Simulation summary

crystal; case; method; remark; ΔEB(Ga 1s, initial state) with respect to the pristine-film Ga average [eV]; initial-state contribution to the Ga 1s binding energy shift, referenced to the same atom with no defect present [eV]
InGaZnO4 (amorphous, quench rate = 270 K/ps); "Ga atom (bonded to 4 O; 3.32 Å from the defect) at an O vacancy holding two H (charge +2; as one H on metal and a hydroxyl; the missing O was bonded to 3 Zn; nearest metals Zn at 1.8 Å, Zn at 2.2 Å, Zn at 2.5 Å, Zn at 3.2 Å and In at 3.7 Å)"; r2SCAN meta-GGA; "not checked against measurements; a learned potential made the glass; without the cell's charged background, about 0.2 eV higher per unit of positive charge; with the core hole its sign may differ"; -0.29; -0.22